Relaxed structures from a DFT study of interstitial Cu at the P core of the 90° Shockley partial in InP (F-43m)

They can include metastable forms and reference structures, such as a clean host or a free molecule. Learned potentials proposed many of the starting structures, and made any amorphous part.

The defect in the dipole's cell (CuIn288P288, net moment 1 μB), relaxed in r2SCAN:
577
Lattice="20.4103 -20.5032 0.021 22.9027 20.5032 -0.0398 0 0 16.707" pbc="T T T"
P 11.42 -10.66 0.021
P 21.137 -7.262 0.003
P 28.308 -7.257 -0.001
In 8.952 -6.364 0.016
In 23.547 -6.399 0
In 30.707 -6.413 0.017
P 37.695 -3.929 0.002
P 8.853 -3.81 0.016
P 23.696 -3.837 -0.005
P 30.788 -3.841 0.002
In 3.968 -2.977 0.008
In 18.927 -2.985 -0.003
P 19.361 -0.451 -0.009
In 1.12 0.428 0.008
In 8.187 0.408 0.035
P 36.883 2.937 0.001
P 22.067 2.989 -0.01
In 17.374 3.904 -0.005
In 24.481 3.866 -0.011
In 39.304 3.85 -0.024
P 17.44 6.447 0.002
P 24.598 6.421 -0.006
P 31.888 6.408 0.028
In 19.831 7.284 -0.006
In 27.016 7.268 0
In 34.329 7.263 -0.012
P 12.648 9.796 -0.016
P 19.843 9.834 0
P 27.053 9.828 -0.006
In 15.04 10.635 0.025
In 22.237 10.695 -0.011
In 29.47 10.69 0.007
P 22.186 13.251 -0.016
P 29.441 13.25 -0.014
In 17.393 14.026 -0.006
In 24.59 14.106 -0.021
In 19.642 17.496 -0.031
P 3.542 -0.44 0.07
In 31.787 3.862 0.103
P 15.003 13.187 0.076
In 33.185 -2.999 0.235
In 14.54 0.596 0.196
Cu 33.511 1.652 0.311
P 33.987 -0.519 1.003
In 12.052 0.598 1.464
P 36.075 -0.6 1.82
P 12.753 -3.718 1.928
In 12.673 -6.295 2.03
P 30.079 -0.496 2.037
In 25.391 0.439 1.99
In 40.862 0.447 2.049
P 11.424 3.041 2.014
In 6.758 3.899 2.032
In 13.785 3.944 2.046
In 9.067 7.287 2.028
P 17.63 -17.508 2.097
In 20.041 -16.647 2.098
P 19.916 -14.093 2.094
P 27.085 -14.057 2.066
In 15.048 -13.252 2.101
In 22.323 -13.24 2.092
P 15.042 -10.677 2.094
P 22.287 -10.683 2.088
P 29.452 -10.673 2.075
In 31.86 -9.886 2.084
In 10.217 -9.759 2.116
In 17.47 -9.818 2.096
In 24.687 -9.821 2.088
P 17.518 -7.253 2.099
P 24.721 -7.265 2.086
P 31.846 -7.344 2.088
P 10.232 -7.175 2.103
In 19.945 -6.402 2.092
In 27.121 -6.421 2.084
P 27.229 -3.863 2.077
P 5.226 -3.814 2.107
P 20.097 -3.842 2.096
In 36.524 -3.127 2.108
In 22.521 -2.968 2.078
In 29.623 -3.03 2.096
In 7.649 -2.912 2.142
In 15.278 -2.927 2.058
P 15.902 -0.44 2.115
P 22.947 -0.428 2.057
In 4.79 0.433 2.134
In 18.273 0.427 2.104
P 4.394 2.979 2.072
P 18.504 2.983 2.081
P 25.701 2.989 2.064
In 28.149 3.823 2.081
In 35.585 3.757 2.101
In 20.895 3.855 2.083
P 35.523 6.343 2.071
P 21.004 6.411 2.083
P 28.242 6.39 2.082
P 13.84 6.478 2.079
In 30.669 7.249 2.136
In 16.244 7.267 2.09
In 23.403 7.282 2.083
P 16.244 9.814 2.107
P 23.437 9.84 2.08
P 30.706 9.826 2.096
In 18.636 10.662 2.09
In 25.847 10.7 2.081
P 18.588 13.214 2.091
P 25.814 13.26 2.071
In 20.973 14.087 2.074
In 28.229 14.13 2.077
P 20.842 16.642 2.057
In 23.229 17.511 2.05
P 22.853 20.058 2.051
In 34.22 -6.496 2.199
P 33.061 2.883 2.231
P 7.242 -0.375 2.254
P 34.154 -3.948 2.363
In 32.387 0.336 2.845
P 12.318 -0.418 3.854
In 37.142 0.438 4.023
In 11.645 -2.883 4.088
P 26.431 -0.444 4.137
P 39.605 -0.436 4.083
In 28.823 0.397 4.064
P 14.921 2.973 4.118
P 7.876 3.107 4.142
In 39.306 3.847 4.142
In 10.266 3.942 4.112
P 10.257 6.484 4.118
P 24.442 16.648 4.143
In 19.648 17.525 4.137
P 21.231 -17.519 4.186
In 23.632 -16.66 4.185
P 16.285 -14.097 4.185
P 23.509 -14.106 4.18
In 25.904 -13.251 4.172
In 18.706 -13.242 4.182
P 11.421 -10.677 4.196
P 18.679 -10.684 4.179
P 25.855 -10.699 4.174
In 28.252 -9.871 4.168
In 13.836 -9.764 4.174
In 21.093 -9.83 4.177
P 21.138 -7.272 4.175
P 28.248 -7.329 4.174
P 13.86 -7.181 4.152
In 30.659 -6.583 4.184
In 16.31 -6.363 4.183
In 23.543 -6.405 4.171
In 9.032 -6.235 4.194
P 30.635 -4.059 4.173
P 37.712 -3.905 4.203
P 16.428 -3.801 4.189
P 23.679 -3.849 4.166
P 9.068 -3.63 4.199
In 3.942 -2.989 4.185
In 18.894 -2.965 4.176
In 26.084 -2.991 4.161
P 3.546 -0.446 4.176
P 19.354 -0.433 4.232
In 1.143 0.434 4.156
In 14.714 0.401 4.192
In 21.782 0.436 4.171
P 29.344 2.929 4.187
P 22.083 2.987 4.164
P 36.87 2.98 4.168
In 17.309 3.832 4.161
In 24.498 3.857 4.156
P 31.886 6.339 4.232
P 17.407 6.391 4.175
P 24.615 6.419 4.163
In 19.802 7.249 4.17
In 34.316 7.242 4.168
In 12.654 7.293 4.165
In 27.031 7.283 4.166
P 12.641 9.833 4.169
P 19.829 9.805 4.173
P 27.081 9.851 4.163
In 15.047 10.628 4.198
In 22.223 10.677 4.168
In 29.501 10.737 4.175
P 15.02 13.171 4.239
P 22.177 13.235 4.161
P 29.511 13.316 4.158
In 17.395 14.044 4.184
In 24.578 14.094 4.157
In 8.365 0.589 4.382
In 31.818 3.759 4.354
In 32.927 -3.113 4.476
P 32.195 -0.672 5.264
In 10.848 0.59 5.653
P 30.099 -0.645 6.031
P 36.125 -0.496 6.14
In 40.848 0.434 6.166
In 25.329 0.459 6.245
P 11.431 3.039 6.175
In 20.886 3.838 6.248
In 13.821 3.859 6.221
P 13.835 6.416 6.235
In 9.067 7.276 6.22
P 25.805 13.242 6.242
In 20.975 14.092 6.246
In 28.219 14.106 6.24
P 20.842 16.651 6.227
In 23.231 17.522 6.23
P 22.872 20.072 6.206
P 17.609 -17.517 6.273
In 20.027 -16.66 6.274
P 19.905 -14.103 6.273
P 27.083 -14.066 6.275
In 22.314 -13.252 6.27
In 15.077 -13.218 6.272
P 15.053 -10.653 6.258
P 22.275 -10.694 6.269
P 29.449 -10.681 6.259
In 31.853 -9.879 6.284
In 10.218 -9.764 6.283
In 17.481 -9.813 6.265
In 24.674 -9.835 6.259
P 17.527 -7.254 6.257
P 24.698 -7.282 6.264
P 31.845 -7.339 6.292
P 10.231 -7.179 6.279
In 27.099 -6.461 6.265
In 19.95 -6.405 6.261
In 12.671 -6.298 6.265
P 27.164 -3.91 6.267
P 5.206 -3.845 6.263
P 20.097 -3.85 6.254
P 12.741 -3.715 6.27
In 29.552 -3.143 6.251
In 22.518 -2.979 6.256
In 36.511 -3.044 6.27
In 7.617 -2.92 6.265
In 15.246 -2.911 6.3
P 6.998 -0.433 6.314
P 22.93 -0.44 6.259
In 4.631 0.425 6.298
In 18.114 0.432 6.306
P 4.383 2.982 6.26
P 18.48 2.978 6.254
P 25.686 3.002 6.253
In 6.757 3.887 6.258
In 28.124 3.857 6.252
In 35.647 3.853 6.285
P 20.999 6.399 6.255
P 28.232 6.416 6.26
P 35.559 6.41 6.259
In 16.228 7.249 6.263
In 23.402 7.266 6.25
In 30.664 7.263 6.299
P 16.24 9.799 6.283
P 23.434 9.826 6.253
P 30.703 9.836 6.266
In 18.634 10.646 6.261
In 25.844 10.683 6.251
P 18.596 13.198 6.26
In 34.239 -6.537 6.355
P 15.655 -0.375 6.416
P 33.226 2.943 6.427
P 34.199 -3.996 6.459
In 33.847 0.466 6.844
P 10.576 -0.436 8.028
In 29.033 0.436 8.198
In 37.363 0.395 8.177
In 25.896 -13.203 8.347
P 25.871 -10.655 8.35
In 28.276 -9.825 8.345
P 13.892 -7.23 8.329
P 37.699 -3.931 8.344
P 16.48 -3.842 8.346
In 26.075 -2.966 8.346
In 11.271 -2.903 8.261
P 19.352 -0.453 8.345
P 39.753 -0.455 8.287
P 26.569 -0.434 8.277
In 21.752 0.441 8.33
P 7.933 2.981 8.324
P 22.068 2.988 8.342
P 29.377 2.974 8.318
P 14.999 3.108 8.334
In 10.293 3.893 8.276
In 17.374 3.903 8.346
In 24.484 3.865 8.34
In 39.294 3.851 8.331
P 10.254 6.44 8.3
P 24.599 6.42 8.346
In 12.656 7.245 8.323
In 19.831 7.279 8.345
In 34.305 7.255 8.35
P 12.648 9.787 8.334
P 27.054 9.828 8.346
In 22.237 10.691 8.341
P 22.188 13.248 8.334
P 29.442 13.246 8.337
In 17.394 14.023 8.343
In 24.591 14.104 8.331
P 24.464 16.659 8.315
In 19.645 17.492 8.321
P 21.223 -17.522 8.363
In 23.62 -16.658 8.365
P 16.279 -14.093 8.365
P 23.512 -14.099 8.359
In 18.701 -13.239 8.363
P 11.416 -10.666 8.378
P 18.672 -10.679 8.359
In 13.843 -9.798 8.354
In 21.088 -9.826 8.357
P 21.129 -7.266 8.356
P 28.3 -7.271 8.353
In 8.952 -6.365 8.37
In 16.333 -6.395 8.351
In 23.537 -6.404 8.354
In 30.701 -6.445 8.372
P 30.776 -3.881 8.358
P 8.853 -3.811 8.369
P 23.673 -3.844 8.351
In 3.972 -2.978 8.36
In 18.923 -2.987 8.351
P 3.549 -0.441 8.423
In 1.13 0.429 8.362
In 8.188 0.406 8.388
P 36.877 2.931 8.352
P 17.439 6.447 8.353
P 31.88 6.363 8.388
In 27.018 7.268 8.352
P 19.843 9.83 8.35
In 15.044 10.617 8.377
In 29.474 10.684 8.358
P 15.011 13.164 8.426
In 14.542 0.595 8.549
In 31.855 3.785 8.462
In 33.177 -3.093 8.601
P 33.939 -0.632 9.238
In 12.054 0.597 9.817
P 36.007 -0.631 10.107
P 12.752 -3.718 10.283
P 29.997 -0.498 10.335
P 17.626 -17.509 10.447
P 19.913 -14.095 10.448
P 27.083 -14.062 10.42
In 22.321 -13.242 10.445
P 15.034 -10.688 10.448
P 22.284 -10.686 10.442
P 29.447 -10.685 10.429
In 31.858 -9.909 10.437
In 17.462 -9.825 10.45
In 24.683 -9.824 10.441
P 31.845 -7.372 10.441
P 24.715 -7.269 10.438
In 19.939 -6.407 10.447
In 27.115 -6.427 10.435
In 12.673 -6.296 10.384
P 27.215 -3.868 10.425
In 36.521 -3.144 10.446
In 22.508 -2.971 10.437
In 29.611 -3.046 10.434
In 15.277 -2.927 10.413
P 22.914 -0.429 10.421
In 25.343 0.448 10.359
In 40.87 0.447 10.391
P 4.394 2.976 10.427
P 11.424 3.039 10.367
P 18.503 2.983 10.434
P 25.698 2.993 10.42
In 35.546 3.717 10.436
In 28.151 3.832 10.425
In 6.757 3.895 10.386
In 13.785 3.942 10.4
In 20.895 3.853 10.436
P 35.506 6.315 10.424
P 21.004 6.41 10.437
P 28.239 6.397 10.436
P 13.84 6.476 10.433
In 9.065 7.277 10.382
In 16.244 7.262 10.444
In 23.403 7.28 10.436
P 23.437 9.839 10.433
P 30.706 9.823 10.449
In 18.637 10.656 10.44
In 25.846 10.699 10.433
P 18.591 13.207 10.436
P 25.814 13.26 10.424
In 20.976 14.082 10.425
In 28.23 14.129 10.428
P 20.848 16.637 10.405
In 23.234 17.509 10.401
P 22.858 20.055 10.399
In 20.038 -16.648 10.452
In 15.03 -13.267 10.454
In 10.215 -9.76 10.47
P 17.513 -7.259 10.454
P 10.232 -7.175 10.457
P 5.226 -3.815 10.461
P 20.087 -3.847 10.453
In 7.649 -2.913 10.496
P 15.902 -0.441 10.471
In 4.793 0.431 10.489
In 18.273 0.426 10.462
In 30.673 7.243 10.481
P 16.245 9.807 10.465
In 34.228 -6.558 10.557
P 7.245 -0.375 10.608
P 33.023 2.891 10.605
P 34.173 -4.02 10.713
In 32.306 0.424 10.902
P 12.318 -0.418 12.208
In 37.136 0.421 12.322
In 11.645 -2.882 12.442
P 39.606 -0.443 12.412
In 28.809 0.424 12.383
P 21.23 -17.521 12.537
In 23.63 -16.662 12.539
P 16.278 -14.106 12.534
P 23.506 -14.108 12.534
In 25.901 -13.255 12.526
In 18.7 -13.247 12.534
P 11.42 -10.681 12.549
P 18.676 -10.688 12.532
P 25.85 -10.703 12.527
In 28.247 -9.88 12.521
In 13.834 -9.767 12.527
In 21.09 -9.832 12.531
P 21.137 -7.274 12.529
P 28.238 -7.34 12.525
P 13.859 -7.184 12.506
In 30.651 -6.612 12.532
In 16.309 -6.365 12.538
In 23.542 -6.405 12.525
In 9.032 -6.233 12.548
P 30.62 -4.092 12.506
P 37.722 -3.921 12.536
P 16.426 -3.802 12.545
P 23.679 -3.849 12.52
In 3.942 -2.99 12.539
In 18.892 -2.965 12.535
In 26.083 -2.988 12.512
P 3.545 -0.447 12.53
P 26.426 -0.44 12.484
In 1.143 0.432 12.508
In 14.713 0.401 12.547
In 21.776 0.437 12.542
P 29.339 2.944 12.539
P 14.921 2.974 12.473
P 22.079 2.988 12.52
P 36.851 2.961 12.505
P 7.876 3.105 12.497
In 17.309 3.831 12.516
In 39.29 3.838 12.488
In 10.267 3.939 12.466
In 24.494 3.86 12.509
P 17.407 6.391 12.532
P 24.613 6.422 12.518
P 10.257 6.481 12.473
In 19.802 7.249 12.524
In 34.31 7.236 12.518
In 12.654 7.288 12.521
In 27.029 7.287 12.518
P 12.641 9.828 12.526
P 19.828 9.805 12.527
P 27.079 9.854 12.517
In 22.223 10.676 12.522
In 29.499 10.741 12.524
P 22.177 13.234 12.515
P 29.51 13.32 12.511
In 17.4 14.029 12.53
In 24.578 14.093 12.51
P 24.442 16.648 12.497
In 19.655 17.519 12.483
P 9.068 -3.629 12.554
P 19.349 -0.434 12.593
P 31.878 6.352 12.596
In 15.049 10.616 12.56
P 15.026 13.156 12.609
In 8.365 0.589 12.737
In 31.824 3.771 12.692
In 32.92 -3.18 12.778
P 32.192 -0.69 13.317
In 10.848 0.59 14.008
P 30.175 -0.636 14.276
P 36.224 -0.532 14.48
In 40.838 0.433 14.508
P 11.432 3.039 14.53
P 17.605 -17.519 14.618
In 20.024 -16.661 14.623
P 19.905 -14.104 14.625
P 27.084 -14.065 14.628
In 22.314 -13.251 14.623
In 15.075 -13.225 14.623
P 15.053 -10.658 14.611
P 22.278 -10.692 14.622
P 29.451 -10.678 14.613
In 31.855 -9.873 14.64
In 10.219 -9.761 14.633
In 17.48 -9.814 14.619
In 24.677 -9.83 14.613
P 17.529 -7.255 14.611
P 24.705 -7.276 14.616
P 31.844 -7.331 14.648
P 10.232 -7.176 14.632
In 27.107 -6.451 14.617
In 19.953 -6.404 14.616
In 12.672 -6.297 14.618
P 27.188 -3.896 14.611
P 5.205 -3.844 14.618
P 20.103 -3.849 14.609
P 12.74 -3.714 14.624
In 29.582 -3.131 14.583
In 36.531 -3.084 14.609
In 22.526 -2.977 14.613
In 7.615 -2.919 14.619
P 22.952 -0.439 14.62
In 25.36 0.456 14.61
P 4.384 2.983 14.614
P 18.48 2.978 14.61
P 25.677 3.003 14.609
In 20.885 3.842 14.604
In 35.641 3.83 14.637
In 6.758 3.888 14.612
In 13.821 3.859 14.576
In 28.107 3.86 14.593
P 13.835 6.416 14.592
P 20.998 6.402 14.611
P 28.229 6.418 14.615
P 35.559 6.394 14.605
In 16.229 7.248 14.621
In 9.068 7.278 14.574
In 23.4 7.269 14.605
In 30.653 7.286 14.643
P 16.241 9.798 14.647
P 23.434 9.828 14.608
P 30.699 9.853 14.62
In 18.634 10.648 14.616
In 25.844 10.685 14.605
P 18.594 13.2 14.617
P 25.804 13.243 14.597
In 20.974 14.092 14.601
In 28.218 14.108 14.594
P 20.839 16.651 14.581
In 23.228 17.521 14.583
P 22.865 20.072 14.554
In 34.234 -6.516 14.71
In 15.245 -2.911 14.655
P 6.995 -0.432 14.669
In 4.628 0.425 14.653
In 18.111 0.433 14.666
P 34.189 -3.962 14.806
P 15.653 -0.374 14.772
P 33.235 2.88 14.816
In 33.873 0.276 14.89
P 10.575 -0.435 16.383
In 11.271 -2.902 16.615
P 39.761 -0.45 16.64
P 26.661 -0.433 16.617
In 29.165 0.421 16.564
In 37.372 0.405 16.56
In 10.293 3.896 16.63
P 21.221 -17.521 16.714
In 23.619 -16.656 16.717
P 16.284 -14.093 16.717
P 23.514 -14.097 16.712
In 18.705 -13.237 16.716
In 25.898 -13.199 16.7
P 18.676 -10.676 16.712
P 25.876 -10.649 16.703
In 13.848 -9.794 16.705
In 21.092 -9.822 16.71
In 28.28 -9.813 16.698
P 13.895 -7.226 16.682
In 16.336 -6.393 16.704
P 16.483 -3.84 16.699
In 26.104 -2.96 16.697
In 21.763 0.44 16.685
P 7.934 2.983 16.678
P 29.364 2.975 16.663
P 15 3.108 16.689
P 10.255 6.444 16.655
In 12.656 7.253 16.678
P 24.46 16.661 16.67
